DFT results

amorphous Ga₂O₃ (a-Ga₂O₃), Ga atom (bonded to 5 O at 1.89 to 2.04 Å) (the higher in coupling of 2 such), quenched, defect-free, sample ID 3 by HSE06 on r²SCAN geometries (remark: such values missed their lab check; a learned potential made the glass) → quadrupole coupling C_Q of ⁷¹Ga 22.8 MHz
amorphous InGaZnO₄ with 6.9×10¹⁴ OH/cm², reaction O-H* + O-AlMe(OiPr)* → (O)2Al(OiPr)* + CH4 (later ligand exchange; following O-H* + AlMe2(OiPr) → O-AlMe(OiPr)* + CH4; the grafted Al is bonded to two O of the surface), surface supercell of 1.16 nm² by HSE06-D3(BJ)//r²SCAN+rVV10 (remark: not checked against measurements; one patch of a glass that a learned potential made) → reaction energy (to the separated products) 0.90 eV, reaction energy (to the separated products, at the best site found) 0.57 eV, reaction energy (to the adsorbed products, before desorption) 0.68 eV, desorption energy of the gaseous product 0.22 eV
gas-phase reaction BMe2Cl → BMeCl + Me by ωB97M(2)//PBE0-D3(BJ) (remark: not checked against measurements) → bond dissociation enthalpy at 298 K 444.1 kJ/mol
c-elemental silicon, iron on a lattice site, charge-state-specific ground-state geometry by DD-r²SCAN → relaxation volume (charge +1, Fermi level at the valence band top) 1.1 Å³, relaxation volume (charge +1, Fermi level at the conduction band bottom) -1.6 Å³, slope of the formation energy with tensile biaxial strain in the (001) plane (charge +1, Fermi level at the valence band top, minimum over orientations) -52 meV/%, slope of the formation energy with tensile biaxial strain in the (001) plane (charge +1, Fermi level at the valence band top, maximum over orientations) 77 meV/%, slope of the formation energy with tensile strain under uniaxial stress along [110] (charge +1, Fermi level at the valence band top, minimum over orientations) -24 meV/%, slope of the formation energy with tensile strain under uniaxial stress along [110] (charge +1, Fermi level at the valence band top, maximum over orientations) 36 meV/%
substitutional B atom in the top layer of Mo(110) by rev-vdW-DF2 → height of B above the clean surface's top atoms -0.47 Å, displacement of B from the lattice site 0.69 Å, distance from B to the nearest Mo 2.31 Å, Bader charge of B -0.75 e, largest displacement of a host atom 0.07 Å
amorphous SiO₂ with 4.1 OH per 100 Å² of surface, reaction Mo(CO)6 → Mo(CO)5* + CO at a full inhibitor layer of butyl(dimethylamino)dimethylsilane (bound by SiMe2(nBu)(NMe2) + H* → SiC6H15* + C2H7N; 2.1 per nm²), 1.45 nm² surface unit cell, gas-phase pressure of 10 Pa by transition-state theory on HSE06-D3(BJ)//r²SCAN+rVV10 (remark: not checked against measurements; one patch of a glass that a learned potential made; the slab has a lower form; with estimated vibrations) → log10 of the net rate per site in s⁻¹, ignoring competing reactions (150 °C) -15.3, log10 of the net rate per site in s⁻¹, ignoring competing reactions (250 °C) -12.5, log10 of the net rate per site in s⁻¹, ignoring competing reactions (350 °C) -10.5
TiSi (Pnma), Ti vacancy by r2SCAN (remark: this method missed its lab check on diffusion in compounds) → effective formation energy (stoichiometric crystal at 300 °C) 2.31 eV
unsupported 6-cation-layer slab model of the rutile (P42/mnm) TiO₂ (101) surface, 2×1 supercell, 2 × (O adsorbed as peroxide) per 50 Å² cell on each surface by LDA on r²SCAN+rVV10 geometries (remark: not checked against measurements) → surface energy (mean of both faces, relative to the crystal and free O2 at 0 K) 1.26 J/m2, energy change from the bare film (per O added as a peroxide, taking up O2, negative if favorable) -0.165 eV, magnitude of the difference between its faces' vacuum levels 0.00 eV